AgBa(210) surface [Pnma, orthorhombic]; r²SCAN; specific surface energy: 0.44 J m-2
BaHfSe<sub>3</sub>(10-10) surface [P6<sub>3</sub>/mmc, hexagonal]; GGA-PBE; specific surface energy: 0.16 J m-2
Li2PtGa [F-43m], (111) surface; GGA-PBE; specific surface energy: 0.75 J m-2
B<sub>4</sub>Ir<sub>4</sub>KLi(001) surface [P4/mmm, tetragonal], another cut; GGA-PBE; specific surface energy: 0.68 J m-2
NaCuTe [P63/mmc], (10-12) surface; r2SCAN+rVV10; specific surface energy: 0.51 J m-2
BaCu2Ga [R-3m], (0001) surface; GGA-PBE; specific surface energy: 0.65 J m-2
Ba<sub>2</sub>NiSi<sub>3</sub>(21-31) surface [P-62m, hexagonal], no spin; r²SCAN; specific surface energy: 0.75 J m-2
AgSe(311) surface [Fm-3m, cubic]; r²SCAN; specific surface energy: 0.40 J m-2
CsHLaSn(010) surface [Cmcm, orthorhombic]; r²SCAN; specific surface energy: 0.05 J m-2
SiTh<sub>3</sub>(221) surface [Pm-3m, cubic]; GGA-PBE; specific surface energy: 1.01 J m-2
AuInCl6 [C2], (11-2) surface; r2SCAN+rVV10; specific surface energy: 0.16 J m-2
Ba2BiSb2 [Immm], (010) surface; GGA-PBE; specific surface energy: 0.35 J m-2
GeLaNi(0001) surface [P-6m2, hexagonal], no spin; r²SCAN; specific surface energy: 1.35 J m-2
YAlGe [Cmcm], (110) surface; r²SCAN; specific surface energy: 1.21 J m-2
AgSnSr(100) surface [Pnma, orthorhombic]; GGA-PBE; specific surface energy: 0.68 J m-2
AlIO(010) surface [Pca2<sub>1</sub>, orthorhombic]; r2SCAN+D4; specific surface energy: 0.10 J m-2
BaIr<sub>4</sub>Lu<sub>3</sub>(001) surface [P4/mmm, tetragonal], another cut; r²SCAN; specific surface energy: 1.48 J m-2
Heusler GaRu<sub>2</sub>Ta(111) surface; r²SCAN; specific surface energy: 3.19 J m-2
YPtSb [F-43m], (100) surface, another cut; r²SCAN (remark: may be polar); specific surface energy: 1.27 J m-2
BiBr<sub>4</sub>Cl<sub>2</sub>Sb(111) surface [C2, monoclinic]; optB86b-vdW; specific surface energy: 0.20 J m-2
BaRhIn3 [Pm-3m], (210) surface; r²SCAN; specific surface energy: 0.83 J m-2
Hf [P6/mmm], (20-21) surface; r²SCAN; specific surface energy: 2.03 J m-2
CrO<sub>5</sub>Ti(110) surface [C2/c, monoclinic], no spin; r2SCAN+rVV10; specific surface energy: 0.49 J m-2
CuSr(101) surface [Pnma, orthorhombic]; r²SCAN; specific surface energy: 0.56 J m-2